DFT-PBEsol gives a neutral Cu-on-Au antisite (next to 4 Au and 8 Cu) in orthorhombic Au-Cu compound Au3Cu5 (Cmmm) (32-atom cell) a density of states within about 0.4 eV of the Fermi level of 0.282 states/eV per atom.

DFT (LDA) gives Rh-site Au in cubic Y-Rh-Al compound Y4RhAl (F-43m) (1 in 4) a density of states within about 0.4 eV of the Fermi level of 0.954 states/eV per atom.

DFT-PBEsol predicts that Mg-site Ag in tetragonal Mg-Cu-In compound MgCuIn4 (I4/mcm) (1 in 4) (remark: doubtful) has a density of states within about 0.4 eV of the Fermi level of 0.324 states/eV per atom.

DFT-PBEsol predicts that TaMoSi (Pnma) has a density of states within about 0.4 eV of the Fermi level of 0.658 states/eV per atom.

OFR2 gives TaW2 (I4/mmm) a density of states within about 0.4 eV of the Fermi level of 0.441 states/eV per atom.

vdW-DF-C09 predicts that cubic Ti-V-W-Mn compound TiVWMn (F-43m) has a density of states within about 0.4 eV of the Fermi level of 1.104 states/eV per atom.

r2SCAN+SOC predicts that the neutral Pd vacancy (site 4 of 4) in tetragonal Mg-Hf-Pd compound MgHf2Pd9 (P4/mmm) (24-atom cell) has a density of states within about 0.4 eV of the Fermi level of 0.410 states/eV per atom.

DFT (LDA) gives monoclinic Nb-W-Cu-Al compound NbW2Cu2Al4 (C2/m) a density of states within about 0.4 eV of the Fermi level of 0.684 states/eV per atom.

DFT-PBEsol gives Ti-site vanadium in Ti2ZnN MAX phase (1 in 16) a density of states within about 0.4 eV of the Fermi level of 0.550 states/eV per atom.

DFT (r2SCAN) predicts that cubic Mn4GeS8 (F-43m) has a density of states within about 0.4 eV of the Fermi level of 0.444 states/eV per atom, a spin polarisation near the Fermi level of 76.23 % and a largest spin moment on one atom of 3.789 μB.

DFT-PBEsol predicts that rhombohedral Ba-Mg-In compound Ba3Mg2In7 (R-3m) has a density of states within about 0.4 eV of the Fermi level of 0.468 states/eV per atom, a shear modulus (Hill average) of 24.19 GPa, a Young's modulus (Hill average) of 60.24 GPa, an elastic constant C11 of 68.68 GPa, an elastic constant C12 of 21.04 GPa and an elastic constant C13 of 26.35 GPa.

hybrid DFT (HSE06) gives orthorhombic Ti-Ni compound Ti2Ni3 (Cmcm) a density of states within about 0.4 eV of the Fermi level of 0.456 states/eV per atom.